According to PET-OMat-S+D3(BJ) (machine-learned potential), NaAcPb2S4 (No. 67) has a polycrystalline transverse sound velocity of 2.049 km s⁻¹ and a Debye temperature from elastic constants of 229.8 K.